Calculations on SnMo₅Ta₆ (Immm) with r²SCAN yield an occupation n_5p per Sn atom of 2.9 and a centre of gravity of the occupied Sn 5p states with respect to the Fermi energy of -3.91 eV.

Calculations on Sn₂Ir₂Ba₂N (C2/m) with r²SCAN yield an occupation n_5p per Sn atom of 3.0, a centre of gravity of the occupied Sn 5p states with respect to the Fermi energy of -2.67 eV, an occupation n_2p per N atom of 4.1 and a centre of gravity of the occupied N 2p states with respect to the Fermi energy of -5.57 eV.

Calculations on Zn₂LaCa₂ (P4/mbm) with r²SCAN yield an occupation n_5d per La atom of 3.2, a centre of gravity of the occupied La 5d states with respect to the Fermi energy of -1.22 eV, an occupation n_4f per La atom of 0.1, a centre of gravity of the occupied La 4f states with respect to the Fermi energy of -0.77 eV, an occupation n_3d per Zn atom of 10 and a centre of gravity of the occupied Zn 3d states with respect to the Fermi energy of -7.36 eV.

Calculations on Zn₃Au₂Mn (Cmmm) with r²SCAN yield an occupation n_3d per Mn atom of 5.7, a centre of gravity of the occupied Mn 3d states with respect to the Fermi energy of -3.45 eV, an occupation n_5d per Au atom of 9.7, a centre of gravity of the occupied Au 5d states with respect to the Fermi energy of -5.43 eV, an occupation n_3d per Zn atom of 10 and a centre of gravity of the occupied Zn 3d states with respect to the Fermi energy of -7.94 eV.

With r²SCAN, we obtain for Ir₆RuV (P4/mmm) an occupation n_3d per V atom of 3.8, a centre of gravity of the occupied V 3d states with respect to the Fermi energy of -2.55 eV, an occupation n_4d per Ru atom of 7.2, a centre of gravity of the occupied Ru 4d states with respect to the Fermi energy of -3.34 eV, an occupation n_5d per Ir atom of 7.8 and a centre of gravity of the occupied Ir 5d states with respect to the Fermi energy of -3.90 eV.

Calculations on KRhP (P4/nmm) with r2SCAN+rVV10 yield an occupation n_3p per K atom of 6.0, a centre of gravity of the occupied K 3p states with respect to the Fermi energy of -15.53 eV, an occupation n_4d per Rh atom of 8.3, a centre of gravity of the occupied Rh 4d states with respect to the Fermi energy of -3.99 eV, an occupation n_3p per P atom of 3.7 and a centre of gravity of the occupied P 3p states with respect to the Fermi energy of -4.49 eV.

With r²SCAN, we obtain for InPdCe (P-62m) an occupation n_5s per In atom of 1.1, a centre of gravity of the occupied In 5s states with respect to the Fermi energy of -5.51 eV, an occupation n_5p per In atom of 2.0 and a centre of gravity of the occupied In 5p states with respect to the Fermi energy of -2.07 eV.

Calculations on AlGaTi (Cmcm) with r²SCAN yield an occupation n_3d per Ti atom of 3.0, a centre of gravity of the occupied Ti 3d states with respect to the Fermi energy of -1.38 eV, an occupation n_4s per Ga atom of 1.1, a centre of gravity of the occupied Ga 4s states with respect to the Fermi energy of -6.35 eV, an occupation n_4p per Ga atom of 2.3 and a centre of gravity of the occupied Ga 4p states with respect to the Fermi energy of -3.13 eV.

With r²SCAN, we obtain for GaPdF₅ (Immm) an occupation n_4d per Pd atom of 8.2, a barycentre of the filled part of the Pd 4d band referenced to the valence band edge Ev of -1.72 eV, an occupation n_4s per Ga atom of 0.4, a barycentre of the filled part of the Ga 4s band referenced to the valence band edge Ev of -7.51 eV, an occupation n_4p per Ga atom of 0.5 and a barycentre of the filled part of the Ga 4p band referenced to the valence band edge Ev of -5.19 eV.

Calculations on uranium diarsenide (Pnma) with r²SCAN yield an occupation n_6d per U atom of 2.7, an occupation n_5f per U atom of 2.9, a centre of gravity of the occupied U 5f states with respect to the Fermi energy of -0.78 eV, an occupation n_4s per As atom of 1.5, a centre of gravity of the occupied As 4s states with respect to the Fermi energy of -10.55 eV and an occupation n_4p per As atom of 3.3.

With r²SCAN, we obtain for Bi₂CmO₄Br (P4/mmm) an occupation n_6s per Bi atom of 1.7, a barycentre of the filled part of the Bi 6s band referenced to the valence band edge Ev of -9.37 eV, an occupation n_6p per Bi atom of 1.4, a barycentre of the filled part of the Bi 6p band referenced to the valence band edge Ev of -4.44 eV, an occupation number n_6d per Cm atom of 1.1 and a centroid of the occupied Cm 6d PDOS (VBM set to zero) of -3.98 eV.

Calculations on SnInPt₂Ba (P2₁/m) with r²SCAN yield an occupation n_5p per In atom of 2.1, a centre of gravity of the occupied In 5p states with respect to the Fermi energy of -3.02 eV, an occupation n_5s per Sn atom of 1.5, a centre of gravity of the occupied Sn 5s states with respect to the Fermi energy of -7.67 eV, an occupation n_5p per Sn atom of 2.9 and a centre of gravity of the occupied Sn 5p states with respect to the Fermi energy of -3.27 eV.

With r²SCAN, we obtain for Au₅CuLa₆ (Immm) an occupation n_5d per La atom of 2.2, a centre of gravity of the occupied La 5d states with respect to the Fermi energy of -2.30 eV, an occupation n_4f per La atom of 0.2, a centre of gravity of the occupied La 4f states with respect to the Fermi energy of -1.95 eV, an occupation n_3d per Cu atom of 9.7 and a centre of gravity of the occupied Cu 3d states with respect to the Fermi energy of -2.84 eV.

With r²SCAN, we obtain for NbHfInO₆ (P-31c) an occupation n_4d per Nb atom of 2.5, a barycentre of the filled part of the Nb 4d band referenced to the valence band edge Ev of -3.48 eV, an occupation n_2p per O atom of 4.9 and a barycentre of the filled part of the O 2p band referenced to the valence band edge Ev of -2.07 eV.

With r²SCAN, we obtain for BiAu₅Pd₆ (Immm) an occupation n_6p per Bi atom of 3.0 and a centre of gravity of the occupied Bi 6p states with respect to the Fermi energy of -4.58 eV.

Calculations on C6H13N15O5 (P-1) with r2SCAN+rVV10 yield an occupation n_2p per N atom of 3.4 and a barycentre of the filled part of the N 2p band referenced to the valence band edge Ev of -4.89 eV.

With r2SCAN+U, we obtain for PuInTl₂Br₆ (P2₁/c) an occupation n_6s per Tl atom of 2.0, a barycentre of the filled part of the Tl 6s band referenced to the valence band edge Ev of -4.13 eV, an occupation n_6p per Tl atom of 0.7, an occupation n_5s per In atom of 1.9, a barycentre of the filled part of the In 5s band referenced to the valence band edge Ev of -2.37 eV and an occupation n_5p per In atom of 0.8.

Calculations on SnHgCuAgS₄ (I-4) with r²SCAN yield an occupation n_5s per Sn atom of 1.2, a centre of gravity of the occupied Sn 5s states with respect to the Fermi energy of -9.05 eV, an occupation n_5p per Sn atom of 1.9, an occupation n_3p per S atom of 4.8 and a centre of gravity of the occupied S 3p states with respect to the Fermi energy of -3.65 eV.

Calculations on Nb₂Ra₂O₇ (Cmc2₁) with r²SCAN yield an occupation n_4d per Nb atom of 2.6, a barycentre of the filled part of the Nb 4d band referenced to the valence band edge Ev of -3.43 eV, an occupation n_2p per O atom of 5.0 and a barycentre of the filled part of the O 2p band referenced to the valence band edge Ev of -2.15 eV.

Calculations on La₆Si₂Te₃S (C2/m) with r2SCAN+rVV10 yield an occupation n_5s per Te atom of 1.6, a centre of gravity of the occupied Te 5s states with respect to the Fermi energy of -11.75 eV, an occupation n_5p per Te atom of 4.4, a centre of gravity of the occupied Te 5p states with respect to the Fermi energy of -3.46 eV, an occupation n_3p per S atom of 4.6 and a centre of gravity of the occupied S 3p states with respect to the Fermi energy of -4.40 eV.

Calculations on PtZr₆Se₂ (P-62m) with r²SCAN yield an occupation n_4d per Zr atom of 3.2, a centre of gravity of the occupied Zr 4d states with respect to the Fermi energy of -2.05 eV, an occupation n_5d per Pt atom of 8.7, a centre of gravity of the occupied Pt 5d states with respect to the Fermi energy of -4.56 eV, an occupation n_4p per Se atom of 4.4 and a centre of gravity of the occupied Se 4p states with respect to the Fermi energy of -5.65 eV.

With r²SCAN, we obtain for Ga₃Zn₄AuBa₂ (P-4m2) an occupation n_5p per Ba atom of 6.0, a centre of gravity of the occupied Ba 5p states with respect to the Fermi energy of -13.43 eV, an occupation n_5d per Au atom of 9.8, a centre of gravity of the occupied Au 5d states with respect to the Fermi energy of -4.73 eV, an occupation n_3d per Zn atom of 10 and a centre of gravity of the occupied Zn 3d states with respect to the Fermi energy of -7.33 eV.

Calculations on C₃H₁₂N₁₂O₂ (P-1) with r2SCAN+rVV10 yield an occupation n_2p per N atom of 3.3 and a barycentre of the filled part of the N 2p band referenced to the valence band edge Ev of -4.59 eV.

Calculations on NaCl-type scandium bismuthide with r2SCAN+rVV10 yield an occupation n_3d per Sc atom of 1.8, a centre of gravity of the occupied Sc 3d states with respect to the Fermi energy of -2.14 eV, an occupation n_6s per Bi atom of 1.7, a centre of gravity of the occupied Bi 6s states with respect to the Fermi energy of -11.07 eV, an occupation n_6p per Bi atom of 4.0 and a centre of gravity of the occupied Bi 6p states with respect to the Fermi energy of -2.57 eV.